DFT results

According to LDA, tetragonal RuPd8 (I4/mmm) has an electronic density of states near the Fermi level (within about 0.4 eV) of 1.636 states/eV per atom, a spin polarization near the Fermi level of 0.19 % and a maximum site-projected spin moment of 0.887 μB. At the HSE12s level, substitutional Cd on the Mg site in tetragonal CaMg4Sn3 (P4/mmm) (6.25% Cd) shows an electronic density of states near the Fermi level (within about 0.4 eV) of 0.183 states/eV per atom. According to r²SCAN, HfPd8Al2 (Immm) has an electronic density of states near the Fermi level (within about 0.4 eV) of 0.311 states/eV per atom. According to r²SCAN, a neutral P vacancy in CaPt4P2 (P42/mnm) (28-atom cell) has an electronic density of states near the Fermi level (within about 0.4 eV) of 0.424 states/eV per atom. At the HSE level, substitutional W on the Ge site in tetragonal Hf2Ge (I4/mcm) (1 in 8) shows an electronic density of states near the Fermi level (within about 0.4 eV) of 0.507 states/eV per atom. According to HISS, triclinic La6PtSe3S2 (P-1) has an electronic density of states near the Fermi level (within about 0.4 eV) of 0.437 states/eV per atom. According to r²SCAN+rVV10, a neutral missing Pd atom (site 1 of 5) in tetragonal Y3Pd12Ag (P4/mmm) (32-atom cell) has an electronic density of states near the Fermi level (within about 0.4 eV) of 0.629 states/eV per atom. At the HISS level, substitutional Sr on the Ca site in hexagonal CaCuSb (P63/mmc) (1 in 8) shows an electronic density of states near the Fermi level (within about 0.4 eV) of 0.032 states/eV per atom. According to HSE, tetragonal Sc3Se (I-4) has an electronic density of states near the Fermi level (within about 0.4 eV) of 0.820 states/eV per atom. At the HSE level, substitutional Ge on the Sn site in trigonal La3RhAl3Sn2 (P31m) (1 in 6) shows an electronic density of states near the Fermi level (within about 0.4 eV) of 0.310 states/eV per atom. At the SCAN level, ScNi2Pt3 (Cmmm) shows an electronic density of states near the Fermi level (within about 0.4 eV) of 0.894 states/eV per atom. According to r²SCAN+SOC, a neutral Ag-on-Al antisite defect (next to 2 Ag, 6 Al and 4 Cu) in orthorhombic Ag2CuAl2 (Imm2) (35-atom cell) has an electronic density of states near the Fermi level (within about 0.4 eV) of 0.278 states/eV per atom. At the GGA-PBEsol level, a neutral H interstitial in NpAsS (P4/nmm) (24-atom cell) shows an electronic density of states near the Fermi level (within about 0.4 eV) of 1.621 states/eV per atom, a spin polarization near the Fermi level of 85.09 %, a total magnetization of the cell of 27.93 μB and a maximum site-projected spin moment of 3.148 μB. According to r²SCAN, substitutional Bi on the S site in famatinite Cu3SbS4 (1 in 16) has an electronic density of states near the Fermi level (within about 0.4 eV) of 0.319 states/eV per atom. At the HSE12s level, tetragonal CuAl2Se4 (P-42m) shows an electronic density of states near the Fermi level (within about 0.4 eV) of 0.413 states/eV per atom. According to GGA-PBEsol, Hf2Co7NiGa6 (Fmm2) has an electronic density of states near the Fermi level (within about 0.4 eV) of 0.685 states/eV per atom and a mixing energy relative to HfCo4Ga3 and HfNi4Ga3 in the P4/mmm structure of 6.077 meV/atom.